First-principles data

We ran transition-state theory on r2SCAN+rVV10 (no better than guessing on published processes) on the initial uptake of MoCl5 with no inhibitor on clean Pt(111) compared with amorphous SiO2 with an OH density of 4.1 nm⁻² (precursor at 10 Pa) (remark: this method missed its lab check on sticking probabilities; first steps on ideal surfaces, not a film's selectivity; one patch of a glass that a learned potential made; the slab has a lower form; this approach missed its lab check on selectivity; uptake on Pt(111) may be too high; uptake on SiO2 may be too low) and found that its log10 of the uptake selectivity for Pt(111) over SiO2 (ratio of rates) at 250 °C is 1.0, its log10 of the uptake selectivity for Pt(111) over SiO2 (ratio of rates) at 400 °C is 1.8 and its log10 of the uptake selectivity for Pt(111) over SiO2 (ratio of rates) at 550 °C is 2.2.